DFT results

Compound  Case  Theory  Mean bond length of Ga [Å]
ZrO$_{2}$:Ga (Pca2₁, 6.25% cation-site substitution, 1.56% of O sites vacant for charge balance)  (001) film at -2% biaxial strain, one quasi-random Zr30Ga2O63 cell  r²SCAN+rVV10  1.964